Calculated properties

RPBE gives Mo self-diffusion along the Σ3 (111)[1-10] symmetric tilt grain boundary in bcc Mo (remark: the same calculation in r2SCAN missed its lab check) a total activation energy for diffusion along [1-10] of 1.51 eV, a total activation energy for diffusion along [11-2] of 1.51 eV and an activation energy in the easiest direction minus the bulk value of -2.44 eV.

PBE0-D3(BJ)//ωB97X-D3(BJ) gives the electron-induced dipolar dissociation of gaseous HOCH2CH2OH into H⁻ and rearranged HOCH2CH2O⁺ (parent molecule: ethylene glycol) (remark: not checked against measurements) a thermodynamic threshold energy at 0 K of 10.18 eV.

HSE06 gives the point defect Ti_Mg in Mg1 O1 (in its lowest form at each charge) (remark: not checked against measurements) a relaxation volume for q = +1, EF at the VBM of 2.1 Å³ and a relaxation volume in charge state +1 with the Fermi level at the conduction band minimum of 12.4 Å³.

B2GP-PLYP-D3(BJ)//ωB97X-D3(BJ) predicts that the gas-phase dissociative electron attachment e⁻ + Ru(EtCp)(dmpd) → Ru(dmpd)⁻ + EtCp (dmpd: 2,4-dimethylpentadienyl) (remark: not checked against measurements) has a thermodynamic threshold energy at 0 K of 5.19 eV.

HSE06 predicts that the point defect Ni_Sn in rutile SnO2 (No. 136) (with the pure elements as reservoirs) (remark: a hybrid suits this metal reservoir poorly; not checked against measurements) has a defect formation energy at mid-gap of 4.39 eV, a lowest-formation-energy charge state at midgap of -1 e, a formation energy (charge +2, Fermi level at VBM) of 3.88 eV, a formation energy (charge +1, Fermi level at VBM) of 4.18 eV, a formation energy (charge 0, Fermi level at VBM) of 4.57 eV and a formation energy (charge -1, Fermi level at VBM) of 5.83 eV.

PBEsol predicts that polar orthorhombic (Pca21) HfO2 with Si on 9.38% of the cation sites (stress-free, one quasi-random Hf29Si3O64 cell) (remark: not checked against measurements; the polar phase is strongly distorted) has a lattice constant a of 5.284 Å, a b-axis length of 4.956 Å and a unit-cell edge c of 5.011 Å.

HSE06 predicts that a vanadium substitutional on boron in h-BN (remark: this method missed its lab check) has a lowest thermodynamically stable charge state of -1 e.

r²SCAN+rVV10 gives Ge2H6 adsorbed on a-Si3N4 surface bearing 4.3 NH2 groups and 4.3 NH groups per nm² (1.16 nm² cell) (remark: not checked against measurements; one patch of a glass that a learned potential made; the slab has a lower form) an adsorption energy for molecular (undissociated) adsorption, negative if favourable of -0.50 eV.

r²SCAN+rVV10 predicts that HfCl4 adsorbed on a full inhibitor layer of hexafluoroacetylacetone (enol) (bound by Hhfac → C5HO2F6* + ½ H2; 2.0 per nm²) on bare (110) face of tungsten (1.48 nm² cell) (remark: not checked against measurements) has an adsorption energy for molecular (undissociated) adsorption, negative if favourable of -0.75 eV.

RPBE predicts that interfacial Cl in the Ir(111)/bcc-Ta(110) coincidence-lattice supercell (one solute atom per 0.77 nm², matched at 6:5 surface cells, rotated by 19.5°, Ta strained by 0.8% and -1.3%) (remark: the same calculation in r2SCAN missed its lab check; an idealized interface, with no sites tried inside the Ta; the conductor would break within itself first) has a Rice-Wang change in work of separation per solute atom, solute on the Ir fracture surface (negative if embrittling) of -4.17 eV.

optB86b-vdW gives R-type (parallel) bilayer InSe sliding from the AbbA BccB state to the AbbA CaaC state (at -4% biaxial strain, sites lettered from the bottom, anions in capitals) (remark: not checked against measurements) a unit-cell parameter frozen at the single-layer value for the imposed strain of 3.861 Å, a change in the electrostatic potential offset (upper vacuum plateau minus lower) of 31.5 mV, a switchable 2D polarisation (half the magnitude of the change in vertical dipole per unit area) of 0.140 pC/m, a 2D elastic coefficient C11 for an individual layer of 67.5 N/m and a 2D elastic coefficient C12 for an individual layer of 23.2 N/m.

r²SCAN gives an O atom (bonded to 2 Ga and 1 Zn; to 1 In, 2 Ga and 1 Zn without the defect; 3.45 Å from the defect) at interstitial H (charge +1; as a hydroxyl; nearest metals Ga at 2.6 Å, Zn at 2.6 Å, Ga at 2.6 Å, Ga at 2.9 Å and Ga at 3.3 Å) in amorphous In-Ga-Zn-O (In:Ga:Zn = 2:3:1) (remark: not checked against measurements; a learned potential made the glass; without the cell's charged background, about 0.2 eV higher per unit of positive charge; with the core hole its sign may differ) an O 1s XPS binding energy shift (initial-state approximation) referenced to the mean of all O sites in the defect-free film of 0.35 eV and an initial-state ΔBE(O 1s) vs. the same atom without the defect of 0.27 eV.

rev-vdW-DF2 predicts that the reaction AlCpCl2* → AlCl2* + (Cp)* on Al/Co-terminated CoAl(110) has an aluminum-carbon distance in the activated complex (bond being broken) of 3.29 Å, a ν_imag of the transition state (magnitude, slab frozen) of 84 cm-1, a transition-state net Bader charge of the adsorbate of -0.51 e and a zero-point vibrational energy correction to the forward reaction barrier of -0.03 eV.

r²SCAN+rVV10 gives wurtzite GaN alloyed with Y at 8.33% of the cation sites ((0001) film at -3% biaxial strain, one quasi-random Ga44Y4N48 cell, uniform polarization reversal through the layered hexagonal structure) a switched charge density along c divided by two (Ps) of 141.0 μC/cm2, a mean anion displacement between the two polarization states, relative to the cations of 1.383 Å and a path-averaged Z* per anion of -2.88 e.

ωB97M-V//ωB97X-D3(BJ) predicts that gaseous RuCl2(OH)⁻ (anion of: dichloro(hydroxo)ruthenium) has a ground state multiplicity M of 5.

ωB97M-V//ωB97X-D3(BJ) predicts that the gas-phase dissociation SnMe3(Me-amd)⁺ → SnMe2(Me-amd) + CH3⁺ (Me-amd: N,N'-dimethylacetamidinato) (remark: not checked against measurements) has a dissociation energy D_0 of 5.55 eV.

HSE06 gives the point defect Ga_Y in YAG (Y3Al5O12) a lowest thermodynamically stable charge state of -2 e.

rev-vdW-DF2 predicts that the elementary step CO2* + * → CO* + O* on NbSi2(10-12) with Si termination (remark: this method missed its lab check; the surface itself rearranges) has an activation energy from the adsorbed reactant of 0.15 eV.

ωB97M-V/SMD//B3LYP-D4 predicts that TS1 (aqueous Sc–O cleavage by HF2⁻, Sc(OH)F(H2O)-OSc(OH)2(H2O) cluster model of Sc2O3) (3 further explicit waters, etchant at 1 mol/L, a path on which the metal first binds the new group; at this point: Sc-F forms) has a Sc(central)–O(leaving) Wiberg index of 0.47, an IAO charge on the central Sc atom of 1.42 e, an IAO-derived partial atomic charge on the O being displaced of -0.85 e and a WBI of the forming Sc–F bond of 0.07.

HSE06 on r²SCAN geometries predicts that an O atom (bonded to 3 In and 1 Zn; 2.83 Å from the defect) at an O vacancy (charge +2; the missing O was bonded to 2 In and 2 Zn; nearest metals Zn at 2.5 Å, Zn at 2.5 Å, In at 2.5 Å, In at 3.0 Å and Zn at 3.1 Å) in amorphous In-Ga-Zn oxide (In:Ga:Zn = 2:1:3) (remark: such values missed their lab check; a learned potential made the glass) has a ¹⁷O quadrupole coupling C_Q (eQV_zz/h) of -2.96 MHz.

ωB97M-V//ωB97X-D3(BJ) gives the gas-phase dissociation Ru(C6H6)⁺ → Ru + C6H6⁺ (remark: not checked against measurements; an atom's spin-orbit lowering may be too small) a dissociation energy D_0 of 4.84 eV.

HSE06 predicts that O_i in a-InGaZnO4 (at a site where it rests at charge 0 as a peroxide ion, with O bonded to Ga at 1.95 Å, Ga at 2.16 Å, and O bonded to Zn at 1.99 Å, Ga at 2.03 Å, Fermi level at the conduction band minimum, against ½O2) (remark: a learned potential made the glass; not checked against measurements, and a related check on crystals missed; one site in one model) has a ΔEf (charge 0) of 0.45 eV.

ωB97M-V//ωB97X-D3(BJ) predicts that the gas-phase dissociation V(vinyl)Cl3⁺ (rearranged) → V(vinyl)Cl2⁺ + Cl (remark: not checked against measurements; unsure, as CCSD(T) disagrees; a ground state's spin is unsure) has a dissociation energy D_0 of 3.12 eV.

transition-state theory on optB88-vdW//r²SCAN+rVV10 gives H2 adsorbed on amorphous HfO2 surface with 6.7 OH groups per nm² after bis(ethylcyclopentadienyl)ruthenium reacts with O-H* to form O-Ru(EtCp)* and release ethylcyclopentadiene (1.19 nm² cell, gas at 10 Pa) (remark: not checked against measurements; one patch of a glass that a learned potential made; the adsorbed molecule has a nearly broken bond; the reference surface relaxed to a lower form) a log10 of the fractional coverage of physisorbed or chemisorbed intact molecules in equilibrium with the gas at 250 °C, not counting reactions of -9.7.